DFT results

At the RPBE level, N interstitial transport along the (113) twin in C54-structured TiSi2 (with a the shortest axis and c the longest) (remark: not checked against measurements) shows a segregation energy from the same defect in bulk TiSi2 (negative if bound) of -1.74 eV.

According to r²SCAN+rVV10, a gain peak (mostly the O-H stretch of hydrogen-bonded OH bonded to Si; the 2nd highest in wavenumber of 3 such) in the infrared difference spectrum (after less before, reacting groups only, field normal to the surface, 20 cm-1 line width) of the step O-H* + Si(nPr)(OMe)3 → O-Si(OMe)3* + C3H8 on hydroxylated α-cristobalite SiO2(101) (single silanols, 4.9 OH/nm²) (1.6 nm² cell) (remark: such values missed their lab check in r2SCAN+rVV10; the product may have lower forms) has a harmonic wavenumber of 3571 cm-1.

According to r²SCAN on HSE06 geometries, a platinum-for-gallium substitution in zinc-blende GaAs (charge +1, spin 1, about Cs symmetry, nucleus: As with 4 Ga at 2.45 to 2.46 Å, 6.2 Å from the atom with the most spin, mean of 2 alike, the lower in isotropic coupling's size of 2 such) (remark: the ground state is unsure; sensitive to the k-mesh; the isotropic part lacks core polarization; in a test radical the isotropic part was over 25% off the all-electron value) has an isotropic ⁷⁵As hyperfine coupling a of 14.9 MHz and an axial ⁷⁵As hyperfine coupling b (A∥ = a + 2b) of 7.60 MHz.

At the RPBE//r²SCAN+rVV10 level, the reaction Ga* + 3 HCl(g) + 2 THF(g) → Ga vacancy holding 3 H + GaCl3(THF)2(g) at a top Ga atom (originally bonded to 3 O) on bare β-Ga2O3(010) (1.37 nm² cell) (remark: not checked against measurements; the surface is metastable, as it has a lower form) shows an overall reaction energy per atom removed of -4.50 eV.

According to harmonic transition-state theory on optB88-vdW//rev-vdW-DF2, the reaction AlH(EtCp)* → Al(EtCp)* + H* on Al/Ir-terminated IrAl(110) (remark: the same calculation in rev-vdW-DF2 missed its lab check on barriers; an adsorbate's ring lies on the surface, and has nearly left its metal; DFT didn't follow the whole path) has a log10 of the forward rate constant in s⁻¹ (200 °C) of 6.0, a log10 of the forward rate constant in s⁻¹ (300 °C) of 7.2 and a log10 of the forward rate constant in s⁻¹ (400 °C) of 8.0.

According to r²SCAN, interstitial H next to interstitial O in HfO2 (space group Pca21) (charge -1, at a 3-fold site of O, C1 symmetry, atom: the defect's O, with 1 H, 3 Hf and 4 O as neighbours) has an on-site force constant (stiffest axis, with all other atoms held) of 48.6 eV/Å², an on-site force constant (middle axis, with all other atoms held) of 19.5 eV/Å² and an on-site force constant (softest axis, with all other atoms held) of 11.3 eV/Å².

According to HSE06, a Ga vacancy near the interface of amorphous Al2O3 on amorphous InGaZnO4 (2.2 Å into the amorphous InGaZnO4 from interface 1) (remark: one site in one model; includes a wider rearrangement of the stack; this method missed its lab check) has a transition level above valence band of amorphous InGaZnO4 (+3/+1) of 1.09 eV.

According to rev-vdW-DF2, splitting of chemisorbed AlHI2 into adsorbed AlHI and an iodine adatom on Al-terminated Ni2Al3(10-11) (remark: this method puts whole depositions too far uphill) has a reaction energy (each species adsorbed separately) of -0.14 eV.

According to r²SCAN+rVV10//rev-vdW-DF2, the reaction Al(CH3)2Cl* → Al(CH3)Cl* + CH3* on Al/Sc-terminated Al3Sc(111) precovered with 2.5 (MeCp) per nm² (2.03 nm² cell) (remark: the same calculation in rev-vdW-DF2 missed its lab check on clean surfaces' barriers; the surface itself rearranges; the layer rearranges into a higher form than its reference, and a lower one may exist; may include a further rebuilding of the surface) has an activation barrier from the adsorbed reactant of 0.60 eV.

At the ωB97X-D3(BJ) level, the reactant complex of the gas-phase ligand exchange Cu(acac)2 + AlI3 → Cu(acac)I + Al(acac)I2 (doublet; acac: acetylacetonate) shows a Al-O distance (bond that the reaction forms) of 1.83 Å and a Al-O Mayer bond order (bond that the reaction forms) of 0.65.

According to PBE0-D3(BJ)//ωB97X-D3(BJ), the post-reaction complex of the ligand exchange TaH3I2 + AlH3 → TaH4I + AlH2I in the gas phase (singlet) (remark: not checked against measurements) has an enthalpy at 298 K relative to the separated reactants of -163.0 kJ/mol.

At the PBEsol level, the band of the bend of CH bonded to two C (mixed with the C-C stretch of CH bonded to two C; the 2nd highest in wavenumber of 9 such; one mode per cell) at the reacting site after the step Si-H* + SiPh(OMe)3 → Si-SiPh(OMe)2* + MeOH on Si(100)-(2×1), with one H on each dimer atom (1.2 nm² cell) (remark: not checked against measurements; the product may have lower forms) shows an infrared intensity (per cell, field normal to the surface) of 2.1 km/mol.